Calculated properties

Q: What does the Bethe-Salpeter equation for an X-ray absorption spectrum (on r2SCAN's bands) give for nitrosonium tetrafluoroborate ((NO)(BF4)) (space group P212121) (element: N)?
A: The BSE absorption cross-section at the first N K-edge peak is 15.81 Mb.

Q: What does r2SCAN+U give for tetragonal perovskite SnTiO3 (space group P4mm)?
A: The volume is 13.3 A^3/atom.

Task: estimate the HSE result for ScGaTi2Ta2O12 (space group Cmm2).
Answer: theoretical minimum direct band gap 3.93 eV

Q: What does r2SCAN+rVV10 give for CdMgGe2As4 (space group I-4)?
A: The phononic thermal conductivity κph parallel to the crystallographic a axis at room temperature from the BTE at the r2SCAN level is 8.64 W m⁻¹ K⁻¹, the lattice contribution to the thermal conductivity along b at room temperature (Boltzmann transport, r2SCAN meta-GGA) is 8.64 W m⁻¹ K⁻¹, the c-axis lattice thermal conductivity at room temperature from the Boltzmann transport equation with r2SCAN is 8.06 W m⁻¹ K⁻¹, the cutoff MFP giving half of the total lattice thermal conductivity at room temperature by the BTE with the r2SCAN meta-GGA is 212.0 nm, the isotope-pure κph at room temperature, averaged over directions (BTE, r2SCAN) is 8.60 W m⁻¹ K⁻¹ and the Γ_4ph/Γ_total of heat-carrying phonons at room temperature (r2SCAN, BTE) is 11.4 %.